Computed values

When tetragonal BaMg₂IrGe (P4/mmm, #123) is calculated with r2SCAN, the magnitude of C_Q(Mg) is 23.6 MHz, the highest Mg NQR frequency is 6.84 MHz, the electric field gradient (EFG) V_zz at germanium nuclei is -23.3 ×10²¹ V/m², the Ge quadrupolar asymmetry parameter η_Q is 0.00, the magnitude of C_Q(Ge) is 111 MHz and the highest Ge NQR frequency is 18.4 MHz. When orthorhombic ScCoZn (Pnma, #62) is calculated with r2SCAN, the Sc 3d projected DOS at the Fermi level (states/eV per Sc atom) is 0.54, the Co 3d projected DOS at the Fermi level (states/eV per Co atom) is 0.57 and the Zn 3d projected DOS at the Fermi level (states/eV per Zn atom) is 0.011. We ran r2SCAN on SrNi2Ga5 (Immm) and found that its CIE L* is 80, its CIELAB a* is 2, its b* (CIELAB color) is 9 and its CIE 1976 a,b chroma is 9. When tetragonal PuNBr (P4/nmm, #129) is calculated with r2SCAN+rVV10, the ΔE_f is -1.76 eV/atom. When Zr2Au6Zn (C2/m) is calculated with r2SCAN, the CIE L* is 77, the CIELAB a* is -3, the b* (CIELAB color) is 1 and the CIE 1976 a,b chroma is 3. We ran r2SCAN on SrIr3Al2 (P6/mmm) and found that its Sr 4d projected DOS at the Fermi level (states/eV per Sr atom) is 0.27, its Ir 5d projected DOS at the Fermi level (states/eV per Ir atom) is 0.66 and its Al 3p projected DOS at the Fermi level (states/eV per Al atom) is 0.30. When CuNO3 (R-3c) is calculated with r2SCAN, the magnitude of C_Q(N) is 2.63 MHz, the highest N NQR frequency is 1.97 MHz, the electric field gradient (EFG) V_zz at oxygen nuclei is 21.8 ×10²¹ V/m², the O quadrupolar asymmetry parameter η_Q is 0.75, the magnitude of C_Q(O) is 13.5 MHz and the highest O NQR frequency is 3.72 MHz. When monoclinic K₃TlU₂Se₆ (C2/m, #12) is calculated with r2SCAN+rVV10, the on-site magnetic moment m_U is 1.97 μ_B. We ran r2SCAN on tetragonal Pd₂PtAg₉ (P4/mmm, #123) and found that its atomic volume is 16.6 Å³ per atom. We ran r2SCAN on orthorhombic Ca₆PdIn₅ (Immm, #71) and found that its per-atom electron population of the occupied Pd(4d) states is 9.6, its centroid of the occupied Pd 4d PDOS (E_F = 0) is -2.49 eV, its per-atom electron population of the occupied In(5s) states is 1.6, its centroid of the occupied In 5s PDOS (E_F = 0) is -5.26 eV, its per-atom electron population of the occupied In(5p) states is 2.8 and its centroid of the occupied In 5p PDOS (E_F = 0) is -1.55 eV. When the 193Ir Mössbauer resonance in orthorhombic Sc₂ZrIr₃ (Cmmm, #65) is calculated with r2SCAN, the mean IS (vs. metallic Ir) is 1.27 mm/s. We ran r2SCAN on demartinite (K₂SiF₆) and found that its average QTAIM atomic volume of K is 18.2 Å3, its average QTAIM atomic volume of Si is 2.3 Å3 and its average QTAIM atomic volume of F is 14.2 Å3. We ran r2SCAN on Ba3YTc2O9 (P63/mmc) and found that its atomic volume is 14.6 Å³ per atom. When tetragonal Hf₄VRu₅ (P4/mmm, #123) is calculated with r2SCAN, the average QTAIM atomic volume of Hf is 12.6 Å3, the average QTAIM atomic volume of V is 10.4 Å3 and the average QTAIM atomic volume of Ru is 20.2 Å3. We ran r2SCAN on amblygonite (LiAl(PO₄)F) and found that its electric field gradient (EFG) V_zz at fluorine nuclei is 9.01 ×10²¹ V/m² and its F quadrupolar asymmetry parameter η_Q is 0.69. We ran r2SCAN on tetragonal Y₂Pt₄Al₃Si (P4̄m2, #115) and found that its ΔE_f is -1.20 eV/atom. We ran r2SCAN on ZrFe4Zn8 (I4/mmm) and found that its Drude plasma energy ħΩ_p is 2.97 eV, its Fermi velocity v_F (rms) is 2.73 ×10⁵ m/s, its ρλ is 16.2 ×10⁻¹⁶ Ω m², its minimum plasma frequency is 2.95 eV, its plasma frequency along the direction where it is highest is 3.00 eV and its product of resistivity and electron mean free path along the most favourable axis is 15.2 ×10⁻¹⁶ Ω m². We ran r2SCAN+rVV10 on orthorhombic Ra(H₂S)(SH)₂ (Pmc2₁, #26) and found that its atomic volume is 19.9 Å³ per atom. We ran r2SCAN+rVV10 on Sr3Zn2Sb4 (C2/m) and found that its B_0 is 42 GPa. When trigonal MgTaNbO₆ (P3̄1c, #163) is calculated with r2SCAN, the basal-plane hole effective mass is 6.5 mₑ and the hole effective mass along the c axis is 0.83 mₑ. We ran r2SCAN on monoclinic CoNi (C2, #5) and found that its atomic volume is 10.6 Å³ per atom. When orthorhombic Ba₆Rh₂Se (Pnnm, #58) is calculated with r2SCAN, the minimum Ba–Rh interatomic distance is 3.06 Å and the minimum Ba–Se interatomic distance is 3.21 Å. We ran r2SCAN on Ba2RhO4 (I4/mmm) and found that its ε_2^inter(0.5 eV) is 0.23, its ε_2^inter(0.75 eV) is 0.02, its ε_2^inter(1 eV) is 0.15, its ε_2^inter(1.25 eV) is 0.53, its ε_2^inter(1.5 eV) is 2.8 and its ε_2^inter(2 eV) is 3.7. When Sr2Pd2Sn (C2/c) is calculated with r2SCAN, the average QTAIM atomic volume of Sr is 20.1 Å3, the average QTAIM atomic volume of Pd is 27.7 Å3 and the average QTAIM atomic volume of Sn is 32.1 Å3.